DFT results

We ran HSE06 + transition-state theory with a kT/h prefactor on a Si dangling bond (backed by three Si, a model of the Pb1 centre) near the interface of Si(001)/SiO2 system (0.6 Å into the Si from interface 2, total charge 0, reaction: Si-H + H2S → Si-SH + H2) (remark: one path at one site in one model; the reactants have a lower arrangement; not checked against measurements) and found that its log10(k_f/s⁻¹) with zero-point energy correction at 125 °C is -4.3 and its log10(k_f/s⁻¹) with zero-point energy correction at 400 °C is 3.0.

When a Si dangling bond (backed by three O) near the interface of SiO2 on Si0.75Ge0.25(110) strained to Si (4.3 Å into the amorphous SiO2 from interface 2, total charge 0, reaction: Si-F + H2O → Si-OH + HF) is calculated with HSE06 + transition-state theory with a kT/h prefactor (remark: one path at one site in one model; not checked against measurements), the log10(k_f/s⁻¹) with zero-point energy correction at 125 °C is -1.5, the log10(k_f/s⁻¹) with zero-point energy correction at 400 °C is 4.6, the log10 k_r (s⁻¹, ZPE-corrected, T = 125 °C) is 4.4 and the log10 k_r (s⁻¹, ZPE-corrected, T = 400 °C) is 8.1.

When a trivalent silicon defect bonded to three carbon atoms near the interface of SiO2 on the polar faces of 4H-SiC (0.8 Å into the 4H-SiC from interface 1, the Si face, (0001), of 4H-SiC against SiO2, total charge 0, reaction: among the atoms of Si-H + H2S, a step that breaks Si-H and S-H and forms Si-H, Si-S and O-H) is calculated with HSE06 + transition-state theory with a kT/h prefactor (remark: one path at one site in one model; a more direct path may be much lower; not checked against measurements), the log10(k_f/s⁻¹) with zero-point energy correction at 125 °C is -4.6, the log10(k_f/s⁻¹) with zero-point energy correction at 400 °C is 2.8, the log10 k_r (s⁻¹, ZPE-corrected, T = 125 °C) is 7.3 and the log10 k_r (s⁻¹, ZPE-corrected, T = 400 °C) is 9.8.

We ran r2SCAN+rVV10 + transition-state theory with a kT/h prefactor on an O dangling bond (backed by one Al) near the interface of amorphous Al2O3 on monolayer WSe2 (1.1 Å into the amorphous Al2O3 from interface 2, total charge 0, reaction: O-H → bare O + H on a nearby anion) (remark: one path at one site in one model; not checked against measurements) and found that its log10(k_f/s⁻¹) with zero-point energy correction at 125 °C is 2.5 and its log10(k_f/s⁻¹) with zero-point energy correction at 400 °C is 7.0.